Q: What does harmonic transition-state theory on RPBE//rev-vdW-DF2 give for the reaction Ru(Me-amd)2(CO)2* → Ru(Me-amd)(CO)2* + Me-amd* on Ru(0001) precovered with 1.3 Me-amd per nm² (1.59 nm² cell, Me-amd: N,N'-dimethylacetamidinate) (remark: the search may have missed a lower arrangement of the layer; may be too fast, as any rise to the separated fragments isn't counted)?
A: The log10 of the forward rate constant in s⁻¹ at 200 °C is 10.1, the log10 of the forward rate constant in s⁻¹ at 300 °C is 10.6, the log10 of the forward rate constant in s⁻¹ at 400 °C is 11.0 and the log10 of the reactive sticking coefficient at 300 °C, neglecting site blocking by the layer is -14.2.

Q: What does harmonic transition-state theory on optB88-vdW//rev-vdW-DF2 give for IrCl3* → IrCl2* + Cl* on Ir(111) already carrying 7.8 × 10¹⁴ CO/cm² (1.03 nm² cell) (remark: the same calculation in rev-vdW-DF2 missed its lab check on clean surfaces' barriers; the layer rearranges into a higher form than its reference, and a lower one may exist; may be too fast, as any rise to the separated fragments isn't counted)?
A: The log10 of the forward rate constant in s⁻¹ at 200 °C is 7.1, the log10 of the forward rate constant in s⁻¹ at 300 °C is 8.0, the log10 of the forward rate constant in s⁻¹ at 400 °C is 8.7 and the log10 of the reactive sticking coefficient at 300 °C, neglecting site blocking by the layer is 0.0.

Q: What does harmonic transition-state theory on r²SCAN+rVV10//rev-vdW-DF2 give for the reaction iPr-dad* → CH3CH(CH3)NCHCHNC(CH3)CH3* + H* on Ni(111) (iPr-dad: 1,4-diisopropyl-1,4-diazabutadiene) (remark: the same calculation in rev-vdW-DF2 missed its lab check on barriers)?
A: The log10 of the forward rate constant in s⁻¹ at 200 °C is 5.9, the log10 of the forward rate constant in s⁻¹ at 300 °C is 7.1, the log10 of the forward rate constant in s⁻¹ at 400 °C is 8.0, the log10 of the site-normalized backward rate constant in s⁻¹ at unit coverages, 300 °C is 4.6 and the log10 of the reaction probability per gas-surface collision at 300 °C is 0.0.

Q: What does harmonic transition-state theory on rev-vdW-DF2 give for Al(CH2CHCH2)I2(ads) → Al(CH2CHCH2)I(ads) + I(ads) on Al-terminated NiAl(100) (remark: this method missed its lab check on barriers)?
A: The log10 of the forward rate constant in s⁻¹ at 200 °C is 11.5, the log10 of the forward rate constant in s⁻¹ at 300 °C is 11.7, the log10 of the forward rate constant in s⁻¹ at 400 °C is 11.8, the log10 of the site-normalized backward rate constant in s⁻¹ at unit coverages, 300 °C is 10.3 and the log10 of the reaction probability per gas-surface collision at 300 °C is 0.0.

Task: estimate the harmonic transition-state theory on optB88-vdW//rev-vdW-DF2 result for the reaction Rh(acac)(CO)2* + O* → Rh(CH3C(O)CHC(CH2)O)(CO)2* + OH* on Rh(100) (acac: acetylacetonate) (remark: the same calculation in rev-vdW-DF2 missed its lab check on barriers).
Answer: log10 of the forward rate coefficient in s⁻¹ per surface site at 200 °C, for unit coverages of the reactants 3.1, log10 of the forward rate coefficient in s⁻¹ per surface site at 300 °C, for unit coverages of the reactants 4.7, log10 of the forward rate coefficient in s⁻¹ per surface site at 400 °C, for unit coverages of the reactants 5.8 and log10 of the site-normalized backward rate constant in s⁻¹ at unit coverages, 300 °C 3.9

Task: estimate the harmonic transition-state theory on optB88-vdW//rev-vdW-DF2 result for the reaction Al(C2H5)(acac)* → Al(acac)* + C2H5* on Al/Ru-terminated RuAl(110) (acac: acetylacetonate) (remark: the same calculation in rev-vdW-DF2 missed its lab check on barriers).
Answer: log10 of the forward rate constant in s⁻¹ at 200 °C 9.6, log10 of the forward rate constant in s⁻¹ at 300 °C 10.6, log10 of the forward rate constant in s⁻¹ at 400 °C 11.2 and log10 of the site-normalized backward rate constant in s⁻¹ at unit coverages, 300 °C 11.8

Task: estimate the harmonic transition-state theory on optB88-vdW//rev-vdW-DF2 result for the reaction Hf(cyclo[CCHCHCHCH])(Cp)* → Hf(Cp)* + cyclo[CCHCHCHCH]* on Si-terminated HfSi(210) (axes b < c < a) (remark: the same calculation in rev-vdW-DF2 missed its lab check on barriers).
Answer: log10 of the forward rate constant in s⁻¹ at 200 °C 3.0, log10 of the forward rate constant in s⁻¹ at 300 °C 4.7, log10 of the forward rate constant in s⁻¹ at 400 °C 5.9 and log10 of the site-normalized backward rate constant in s⁻¹ at unit coverages, 300 °C 7.4

Q: What does harmonic transition-state theory on RPBE//rev-vdW-DF2 give for HCHO* → CH2* + O* on Mo(110) already carrying 4.5 × 10¹⁴ N(CH3)2/cm² (1.12 nm² cell) (remark: the layer rearranges into a higher form than its reference, and a lower one may exist)?
A: The log10 of the forward rate constant in s⁻¹ at 200 °C is 5.3, the log10 of the forward rate constant in s⁻¹ at 300 °C is 6.7, the log10 of the forward rate constant in s⁻¹ at 400 °C is 7.7 and the log10 of the site-normalized backward rate constant in s⁻¹ at unit coverages, 300 °C is -6.8.

Task: estimate the harmonic transition-state theory on rev-vdW-DF2 result for the reaction PH* → H* + P* on Al/Cu-terminated θ-CuAl2(101) (remark: this method missed its lab check on barriers).
Answer: log10 of the forward rate constant in s⁻¹ at 200 °C 8.0, log10 of the forward rate constant in s⁻¹ at 300 °C 8.9, log10 of the forward rate constant in s⁻¹ at 400 °C 9.5 and log10 of the site-normalized backward rate constant in s⁻¹ at unit coverages, 300 °C 6.2

Task: estimate the harmonic transition-state theory on rev-vdW-DF2 result for the reaction TiCpCl3* → TiCpCl2* + Cl* on Si-terminated C49-TiSi2(021) (axes a < c < b) (remark: this method missed its lab check on barriers; an adsorbed state has a lower form, perhaps behind a barrier; DFT didn't follow the whole path).
Answer: log10 of the forward rate constant in s⁻¹ at 200 °C 10.8, log10 of the forward rate constant in s⁻¹ at 300 °C 11.1 and log10 of the forward rate constant in s⁻¹ at 400 °C 11.2

Task: estimate the harmonic transition-state theory on rev-vdW-DF2 result for MoOI3* dissociation to MoI3* and O* on Mo/Si-terminated t-MoSi2(110) (remark: this method missed its lab check on barriers; the barrier may be far too high, as the top wasn't joined to the reactant; no saddle, as the path falls straight to the products).
Answer: log10 of the forward rate constant in s⁻¹ at 200 °C 3.4, log10 of the forward rate constant in s⁻¹ at 300 °C 5.0, log10 of the forward rate constant in s⁻¹ at 400 °C 6.1 and log10 of the site-normalized backward rate constant in s⁻¹ at unit coverages, 300 °C 7.4

Task: estimate the harmonic transition-state theory on optB88-vdW//rev-vdW-DF2 result for the reaction Zr(N(CH3)2)2* + H* → Zr(N(CH3)2)* + HN(CH3)2* on Al-terminated D023-ZrAl3(110) (remark: the same calculation in rev-vdW-DF2 missed its lab check on barriers; the saddle is only one stage's, and another may be higher; DFT didn't follow the whole path).
Answer: log10 of the forward rate coefficient in s⁻¹ per surface site at 200 °C, for unit coverages of the reactants -2.9, log10 of the forward rate coefficient in s⁻¹ per surface site at 300 °C, for unit coverages of the reactants 0.1, log10 of the forward rate coefficient in s⁻¹ per surface site at 400 °C, for unit coverages of the reactants 2.2 and log10 of the site-normalized backward rate constant in s⁻¹ at unit coverages, 300 °C 6.7

Q: What does harmonic transition-state theory on rev-vdW-DF2 give for CH3C(ads) → CH3(ads) + C(ads) on Al-terminated Ni2Al3(10-11) (remark: this method missed its lab check on barriers)?
A: The log10 of the forward rate constant in s⁻¹ at 200 °C is -4.6, the log10 of the forward rate constant in s⁻¹ at 300 °C is -1.5, the log10 of the forward rate constant in s⁻¹ at 400 °C is 0.7 and the log10 of the site-normalized backward rate constant in s⁻¹ at unit coverages, 300 °C is -2.5.

Task: estimate the harmonic transition-state theory on rev-vdW-DF2 result for the reaction Co(iPr-dad)2* → Co(CH3CH(CH3)NCHCNCH(CH3)CH3)(iPr-dad)* + H* on Si-terminated CoSi2(111) precovered with 16.1 Si per nm² (1.49 nm² cell, iPr-dad: 1,4-diisopropyl-1,4-diazabutadiene) (remark: this method missed its lab check on clean surfaces' barriers; the barrier may be too high, as the path starts above the reactants' lowest state; may be too fast, as any rise to the separated fragments isn't counted).
Answer: log10 of the forward rate constant in s⁻¹ at 200 °C 3.3, log10 of the forward rate constant in s⁻¹ at 300 °C 4.9, log10 of the forward rate constant in s⁻¹ at 400 °C 6.1 and log10 of the reaction probability per gas-surface collision at 300 °C -2.2

Task: estimate the harmonic transition-state theory on rev-vdW-DF2 result for the reaction Hf(N(CH3)2)2(Cp)* → Hf(N(CH3)2)(Cp)* + N(CH3)2* on Hf/N-terminated HfN(100) (remark: this method missed its lab check on barriers).
Answer: log10 of the forward rate constant in s⁻¹ at 200 °C 4.3, log10 of the forward rate constant in s⁻¹ at 300 °C 6.0, log10 of the forward rate constant in s⁻¹ at 400 °C 7.1 and log10 of the site-normalized backward rate constant in s⁻¹ at unit coverages, 300 °C 3.8

Q: What does harmonic transition-state theory on rev-vdW-DF2 give for the elementary step SiH2Cl2* → SiHCl2* + H* on NbSi2(10-12) (Si termination) with CH3O pre-adsorbed at 7.8 per nm² (1.53 nm² cell) (remark: this method missed its lab check on clean surfaces' barriers; the surface itself rearranges; an adsorbed state may be short-lived; it may split as it lands; the saddle has no imaginary mode on a rigid slab; the layer rearranges into a higher form than its reference, and a lower one may exist)?
A: The log10 of the forward rate constant in s⁻¹ at 200 °C is -3.7, the log10 of the forward rate constant in s⁻¹ at 300 °C is -1.3 and the log10 of the forward rate constant in s⁻¹ at 400 °C is 0.4.